Relaxed structures from a DFT study of ZnEt2 adsorbed on β-Si3N4(10-10) with 4.5 NH2 and 4.5 NH per nm²

They can include metastable forms and reference structures, such as a clean host or a free molecule. Learned potentials proposed many of the starting structures, and made any amorphous part.

A slab (C4H40N54Si36Zn), relaxed in r2SCAN+rVV10 with the first 48 atoms held:
135
Lattice="11.5584 0 0 -1.5723 11.451 0 0 0 33" pbc="T T F"
H 10.957 0.417 5
H 8.768 2.325 5
H 6.58 4.234 5
H 4.391 6.143 5
H 2.203 8.051 5
H 0.014 9.96 5
H 4.838 0.961 6.159
H 2.649 2.869 6.159
H 0.461 4.778 6.159
H 9.831 6.686 6.159
H 7.642 8.595 6.159
H 5.454 10.504 6.159
Si 10.872 0.317 6.477
Si 8.683 2.225 6.477
Si 6.495 4.134 6.477
Si 4.306 6.042 6.477
Si 2.118 7.951 6.477
Si -0.071 9.859 6.477
N 5.232 0.477 6.955
N 9.247 0.663 6.975
N 3.044 2.386 6.955
N 7.058 2.571 6.975
N 0.855 4.294 6.955
N 4.87 4.48 6.975
N 10.225 6.203 6.955
N 2.681 6.388 6.975
N 8.037 8.111 6.955
N 0.493 8.297 6.975
N 5.848 10.02 6.955
N 9.863 10.205 6.975
N 0.355 1.511 7.179
N 9.725 3.42 7.179
N 7.536 5.328 7.179
N 5.348 7.237 7.179
N 3.159 9.145 7.179
N 0.971 11.054 7.179
Si 1.998 1.187 7.629
Si -0.191 3.095 7.629
Si 9.18 5.003 7.629
Si 6.991 6.912 7.629
Si 4.803 8.82 7.629
Si 2.614 10.729 7.629
Si 6.138 1.516 7.997
Si 3.95 3.425 7.997
Si 1.761 5.333 7.997
Si -0.427 7.242 7.997
Si 8.943 9.15 7.997
Si 6.754 11.059 7.997
N 7.248 0.597 8.946
N 5.062 2.508 8.949
N 2.876 4.418 8.947
N 0.686 6.321 8.942
N 10.057 8.239 8.946
N 7.874 10.144 8.949
N 2.117 1.266 9.356
N -0.071 3.179 9.354
N 9.307 5.09 9.358
N 7.116 7 9.358
N 4.927 8.909 9.357
N 2.737 10.812 9.354
Si 3.249 0.356 10.306
Si 1.054 2.264 10.301
Si 10.419 4.165 10.31
Si 8.233 6.077 10.308
Si 6.047 7.991 10.31
Si 3.859 9.899 10.31
Si 7.372 0.733 10.672
Si 5.187 2.642 10.679
Si 3.005 4.543 10.674
Si 0.807 6.44 10.663
Si 10.177 8.363 10.672
Si 7.995 10.273 10.678
N 9.009 0.399 11.133
N 0.256 8.014 11.123
N 6.824 2.311 11.151
N 4.637 4.223 11.159
N 2.439 6.116 11.159
N 9.639 9.943 11.178
N 4.136 1.437 11.291
N 1.948 3.344 11.284
N -0.24 5.241 11.313
N 9.14 7.149 11.306
N 6.963 9.056 11.298
N 4.76 10.974 11.29
N 0.154 1.234 11.367
N 9.532 3.13 11.378
N 7.342 5.039 11.367
N 5.145 6.959 11.373
N 2.959 8.866 11.383
N 0.782 10.759 11.368
Si 10.077 1.551 11.844
Si 3.513 7.287 11.841
Si 1.313 9.181 11.825
Si -0.841 11.131 11.84
Si 7.902 3.468 11.857
Si 5.718 5.385 11.857
H 0.14 4.775 12.128
H 9.516 6.686 12.123
H 4.327 1.108 12.228
H 2.127 3.021 12.226
H 7.265 8.646 12.172
H 4.937 10.667 12.236
N 9.999 1.243 13.544
N 3.442 7.027 13.546
N 1.029 8.958 13.521
N 7.875 3.217 13.561
N 5.706 5.151 13.568
N -0.784 11.143 13.596
H 0.557 3.075 13.718
H 2.691 11.155 13.704
H 0.768 8.024 13.795
H 9.05 1.347 13.887
H 2.574 6.713 13.949
H -0.412 10.25 13.925
H 5.185 2.087 14.011
H 6.988 3.447 13.994
H 2.742 4.33 13.958
H 4.838 5.469 13.987
H 6.474 5.61 14.043
H 9.847 11.343 13.972
H 10.587 1.853 14.103
H 8.625 3.66 14.076
H 3.879 7.707 14.152
H 1.687 9.35 14.181
Zn 2.212 1.167 14.288
C 3.991 0.337 14.562
C 1.23 2.874 14.562
C 5.113 1.351 14.817
C 2.099 4.108 14.814
H 6.105 0.893 14.916
H 1.507 5.013 15.017
H 0.572 2.715 15.43
H 2.355 11.098 15.417
H 4.928 1.924 15.73
H 2.766 3.967 15.668

A slab (C4H40N54Si36Zn), relaxed in r2SCAN+rVV10 with the first 48 atoms held:
135
Lattice="11.5584 0 0 -1.5723 11.451 0 0 0 33" pbc="T T F"
H 10.957 0.417 5
H 8.768 2.325 5
H 6.58 4.234 5
H 4.391 6.143 5
H 2.203 8.051 5
H 0.014 9.96 5
H 4.838 0.961 6.159
H 2.649 2.869 6.159
H 0.461 4.778 6.159
H 9.831 6.686 6.159
H 7.642 8.595 6.159
H 5.454 10.504 6.159
Si 10.872 0.317 6.477
Si 8.683 2.225 6.477
Si 6.495 4.134 6.477
Si 4.306 6.042 6.477
Si 2.118 7.951 6.477
Si -0.071 9.859 6.477
N 5.232 0.477 6.955
N 9.247 0.663 6.975
N 3.044 2.386 6.955
N 7.058 2.571 6.975
N 0.855 4.294 6.955
N 4.87 4.48 6.975
N 10.225 6.203 6.955
N 2.681 6.388 6.975
N 8.037 8.111 6.955
N 0.493 8.297 6.975
N 5.848 10.02 6.955
N 9.863 10.205 6.975
N 0.355 1.511 7.179
N 9.725 3.42 7.179
N 7.536 5.328 7.179
N 5.348 7.237 7.179
N 3.159 9.145 7.179
N 0.971 11.054 7.179
Si 1.998 1.187 7.629
Si -0.191 3.095 7.629
Si 9.18 5.003 7.629
Si 6.991 6.912 7.629
Si 4.803 8.82 7.629
Si 2.614 10.729 7.629
Si 6.138 1.516 7.997
Si 3.95 3.425 7.997
Si 1.761 5.333 7.997
Si -0.427 7.242 7.997
Si 8.943 9.15 7.997
Si 6.754 11.059 7.997
N 7.254 0.602 8.942
N 5.066 2.513 8.948
N 0.684 6.324 8.943
N 10.055 8.234 8.944
N 7.866 10.143 8.945
N 2.878 4.416 8.95
N 2.118 1.264 9.356
N -0.066 3.177 9.36
N 9.307 5.087 9.359
N 7.119 6.996 9.359
N 4.928 8.906 9.355
N 2.736 10.808 9.356
Si 3.24 0.344 10.309
Si 1.058 2.259 10.31
Si 10.428 4.171 10.311
Si 8.243 6.082 10.31
Si 6.049 7.992 10.306
Si 3.856 9.891 10.311
Si 7.376 0.721 10.664
Si 5.182 2.637 10.674
Si 3 4.548 10.679
Si 0.809 6.46 10.668
Si 10.182 8.369 10.67
Si 7.996 10.274 10.669
N 9.014 0.401 11.148
N 6.822 2.299 11.14
N 2.444 6.126 11.134
N 0.258 8.038 11.14
N 9.63 9.948 11.137
N 4.639 4.216 11.181
N 4.139 1.429 11.278
N 1.954 3.339 11.305
N -0.233 5.248 11.306
N 9.143 7.154 11.306
N 6.955 9.064 11.296
N 4.764 10.968 11.289
N 0.168 1.227 11.384
N 9.529 3.13 11.379
N 7.348 5.037 11.375
N 5.154 6.956 11.367
N 2.97 8.856 11.383
N 0.782 10.766 11.387
Si 10.095 1.555 11.845
Si 7.899 3.46 11.829
Si 5.718 5.393 11.848
Si 3.521 7.276 11.851
Si 1.339 9.187 11.862
Si -0.851 11.095 11.858
H 0.126 4.809 12.144
H 9.507 6.711 12.139
H 4.316 1.132 12.228
H 2.259 2.931 12.18
H 7.252 8.665 12.176
H 5.059 10.581 12.175
N 10.055 1.335 13.546
N 3.448 6.969 13.547
N 7.727 3.211 13.572
N 5.757 5.233 13.578
N 1.281 8.909 13.564
N -0.914 10.805 13.559
H 4.365 2.85 13.658
H 6.566 10.896 13.659
H 7.033 3.902 13.903
H 2.518 7.161 13.91
H 4.257 9.85 13.933
H 9.726 11.004 13.94
H 3.442 0.459 13.971
H 9.181 1.178 14.025
H 4.831 5.29 13.99
H 6.312 5.97 14.003
H 0.376 9.161 13.953
Zn 6.49 1.437 14.132
H 10.722 1.827 14.122
H 8.597 3.327 14.078
H 4.103 7.51 14.099
H 2 9.385 14.096
H -0.233 11.328 14.097
C 4.69 2.195 14.472
C 5.901 11.193 14.478
C 3.598 1.167 14.794
C 4.93 10.044 14.777
H 2.623 1.631 15.006
H 5.449 9.101 14.996
H 4.813 2.867 15.332
H 6.562 11.323 15.347
H 4.293 10.263 15.639
H 3.858 0.564 15.669

A slab (C4H40N54Si36Zn), relaxed in r2SCAN+rVV10 with the first 48 atoms held:
135
Lattice="11.5584 0 0 -1.5723 11.451 0 0 0 33" pbc="T T F"
H 10.957 0.417 5
H 8.768 2.325 5
H 6.58 4.234 5
H 4.391 6.143 5
H 2.203 8.051 5
H 0.014 9.96 5
H 4.838 0.961 6.159
H 2.649 2.869 6.159
H 0.461 4.778 6.159
H 9.831 6.686 6.159
H 7.642 8.595 6.159
H 5.454 10.504 6.159
Si 10.872 0.317 6.477
Si 8.683 2.225 6.477
Si 6.495 4.134 6.477
Si 4.306 6.042 6.477
Si 2.118 7.951 6.477
Si -0.071 9.859 6.477
N 5.232 0.477 6.955
N 9.247 0.663 6.975
N 3.044 2.386 6.955
N 7.058 2.571 6.975
N 0.855 4.294 6.955
N 4.87 4.48 6.975
N 10.225 6.203 6.955
N 2.681 6.388 6.975
N 8.037 8.111 6.955
N 0.493 8.297 6.975
N 5.848 10.02 6.955
N 9.863 10.205 6.975
N 0.355 1.511 7.179
N 9.725 3.42 7.179
N 7.536 5.328 7.179
N 5.348 7.237 7.179
N 3.159 9.145 7.179
N 0.971 11.054 7.179
Si 1.998 1.187 7.629
Si -0.191 3.095 7.629
Si 9.18 5.003 7.629
Si 6.991 6.912 7.629
Si 4.803 8.82 7.629
Si 2.614 10.729 7.629
Si 6.138 1.516 7.997
Si 3.95 3.425 7.997
Si 1.761 5.333 7.997
Si -0.427 7.242 7.997
Si 8.943 9.15 7.997
Si 6.754 11.059 7.997
N 5.06 2.507 8.945
N 2.874 4.417 8.944
N 0.685 6.328 8.946
N 10.06 8.235 8.943
N 7.869 10.146 8.947
N 7.255 0.6 8.951
N 2.126 1.273 9.357
N -0.062 3.179 9.359
N 9.304 5.088 9.355
N 7.11 6.988 9.357
N 4.921 8.896 9.356
N 2.742 10.811 9.359
Si 3.243 0.351 10.306
Si 1.059 2.262 10.309
Si 10.424 4.172 10.306
Si 8.232 6.073 10.311
Si 6.043 7.977 10.309
Si 3.865 9.893 10.31
Si 7.377 0.731 10.68
Si 5.185 2.64 10.671
Si 2.998 4.546 10.67
Si 0.808 6.458 10.671
Si 10.182 8.355 10.667
Si 7.985 10.269 10.673
N 6.819 2.308 11.136
N 4.633 4.218 11.145
N 2.442 6.123 11.136
N 9.623 9.93 11.136
N 9.014 0.396 11.182
N 0.262 8.035 11.164
N 4.138 1.428 11.304
N 1.958 3.334 11.31
N -0.227 5.243 11.298
N 9.143 7.147 11.288
N 6.942 9.06 11.277
N 4.758 10.973 11.305
N 0.165 1.216 11.372
N 9.53 3.135 11.366
N 7.346 5.038 11.383
N 5.154 6.95 11.392
N 2.976 8.858 11.386
N 0.765 10.756 11.354
Si 3.518 7.272 11.844
Si -0.859 11.092 11.825
Si 10.095 1.571 11.851
Si 7.899 3.457 11.852
Si 5.715 5.369 11.864
Si 1.346 9.201 11.854
H 2.344 2.872 12.124
H 4.473 1.001 12.158
H 0.095 4.822 12.159
H 9.427 6.764 12.179
H 7.115 8.772 12.23
H 5.052 10.575 12.187
N 7.833 3.149 13.547
N 3.424 6.951 13.541
N 10.144 1.408 13.578
N 5.674 5.092 13.566
H -0.604 7.109 13.643
N 1.327 9.149 13.575
H 7.143 10.487 13.649
N -1.004 10.824 13.564
H 6.908 3.341 13.921
H 8.664 6.035 13.942
H 2.497 6.867 13.932
H 6.22 8.095 13.92
H 11.508 0.095 13.951
H 9.222 1.45 13.998
H 10.696 2.147 14.003
H 4.775 5.343 13.965
H 2.218 9.06 14.035
H -0.101 10.788 14.028
H 8.499 3.678 14.098
H 6.4 5.568 14.09
H 0.606 8.647 14.07
Zn 9.294 9.099 14.091
H 4.019 7.485 14.161
C 7.477 9.819 14.449
C 10.288 7.41 14.461
C 9.339 6.247 14.779
C 6.391 8.782 14.758
H 9.871 5.312 15.006
H 5.419 9.242 14.996
H -0.618 7.569 15.333
H 7.599 10.476 15.321
H 8.704 6.469 15.641
H 6.661 8.157 15.614

A slab (C4H40N54Si36Zn), relaxed in r2SCAN+rVV10 with the first 48 atoms held:
135
Lattice="11.5584 0 0 -1.5723 11.451 0 0 0 33" pbc="T T F"
H 10.957 0.417 5
H 8.768 2.325 5
H 6.58 4.234 5
H 4.391 6.143 5
H 2.203 8.051 5
H 0.014 9.96 5
H 4.838 0.961 6.159
H 2.649 2.869 6.159
H 0.461 4.778 6.159
H 9.831 6.686 6.159
H 7.642 8.595 6.159
H 5.454 10.504 6.159
Si 10.872 0.317 6.477
Si 8.683 2.225 6.477
Si 6.495 4.134 6.477
Si 4.306 6.042 6.477
Si 2.118 7.951 6.477
Si -0.071 9.859 6.477
N 5.232 0.477 6.955
N 9.247 0.663 6.975
N 3.044 2.386 6.955
N 7.058 2.571 6.975
N 0.855 4.294 6.955
N 4.87 4.48 6.975
N 10.225 6.203 6.955
N 2.681 6.388 6.975
N 8.037 8.111 6.955
N 0.493 8.297 6.975
N 5.848 10.02 6.955
N 9.863 10.205 6.975
N 0.355 1.511 7.179
N 9.725 3.42 7.179
N 7.536 5.328 7.179
N 5.348 7.237 7.179
N 3.159 9.145 7.179
N 0.971 11.054 7.179
Si 1.998 1.187 7.629
Si -0.191 3.095 7.629
Si 9.18 5.003 7.629
Si 6.991 6.912 7.629
Si 4.803 8.82 7.629
Si 2.614 10.729 7.629
Si 6.138 1.516 7.997
Si 3.95 3.425 7.997
Si 1.761 5.333 7.997
Si -0.427 7.242 7.997
Si 8.943 9.15 7.997
Si 6.754 11.059 7.997
N 7.251 0.597 8.947
N 5.06 2.506 8.942
N 2.87 4.414 8.943
N 0.687 6.327 8.941
N 10.057 8.236 8.946
N 7.869 10.145 8.941
N 2.124 1.269 9.358
N -0.066 3.172 9.358
N 9.306 5.095 9.366
N 7.117 6.991 9.362
N 4.923 8.895 9.356
N 2.74 10.809 9.358
Si 3.241 0.346 10.31
Si 1.052 2.251 10.312
Si 10.42 4.154 10.305
Si 8.225 6.076 10.322
Si 6.039 7.974 10.308
Si 3.857 9.885 10.31
Si 7.372 0.725 10.674
Si 5.182 2.634 10.667
Si 2.994 4.543 10.668
Si 0.821 6.46 10.66
Si 10.175 8.366 10.674
Si 7.988 10.271 10.666
N 6.816 2.303 11.136
N 4.627 4.211 11.131
N 2.445 6.122 11.139
N 0.255 8.029 11.143
N 9.618 9.934 11.145
N 9.007 0.392 11.157
N 4.14 1.424 11.302
N 1.945 3.337 11.303
N -0.237 5.249 11.293
N 6.977 9.034 11.269
N 4.762 10.96 11.302
N 0.16 1.211 11.376
N 9.528 3.126 11.376
N 7.337 5.032 11.383
N 5.154 6.94 11.383
N 9.183 7.107 11.369
N 2.966 8.848 11.374
N 0.773 10.757 11.37
H 9.871 6.45 11.767
Si 1.338 9.186 11.85
Si 10.09 1.551 11.858
Si 7.893 3.451 11.856
Si 5.703 5.357 11.856
Si 3.523 7.273 11.859
Si -0.855 11.086 11.853
H 0.113 4.822 12.141
H 4.482 0.996 12.152
H 2.279 2.916 12.16
H 7.175 8.704 12.204
H 5.067 10.557 12.179
N 10.054 1.308 13.565
N 7.817 3.163 13.555
N 5.622 5.05 13.552
H -0.237 6.785 13.63
N 3.461 6.992 13.559
N 1.313 8.943 13.554
N -0.926 10.8 13.556
H 6.288 7.891 13.669
H 10.365 4.445 13.819
H 7.4 10.2 13.811
H 6.893 3.379 13.92
H 4.693 5.243 13.917
Zn 8.835 7.307 13.857
H 9.729 11.069 13.938
H 9.142 1.518 13.96
H 2.559 7.238 13.955
H 0.409 9.115 13.978
H 10.749 1.841 14.076
H 8.499 3.67 14.106
H 6.282 5.589 14.102
H 4.189 7.446 14.099
H 2.025 9.447 14.068
H -0.206 11.27 14.093
C 10.567 6.548 14.384
C 7.102 8.095 14.373
C 10.609 5.049 14.698
C 7.165 9.595 14.69
H 0.042 4.724 15.04
H 6.219 9.978 15.094
H -0.682 7.103 15.28
H 6.829 7.553 15.29
H 7.937 9.819 15.431
H 9.902 4.773 15.487
